Computed values

At the DFT (PBEsol) level, the Fe1 Mn1 Ti2(110) surface (P4/mmm) (6.2 Å thick film) shows a mean distance to the nearest neighbour of 2.489 Å, a distance between the film's outermost nuclei of 4.208 Å and a shortest distance between two atoms of 2.419 Å.

According to HSE06 hybrid DFT, the Al1 In1 N4 Sc2(110) surface (P4mm) (6.7 Å thick film) has an ionization potential of 4.26 eV.

At the PET-OMat-S (machine-learned potential) level, a neutral interstitial nitrogen atom in ordered La$_4$Si$_{0.5}$Ge$_{2.5}$ (I$\bar{4}$) (28-site supercell, all Δμ = 0 relative to the elemental phases) shows a defect formation energy of -1.42 eV.

At the r2SCAN meta-GGA level, Mg1 N1 O1 Sc1 (P4/mmm) shows a bulk modulus of 188 GPa.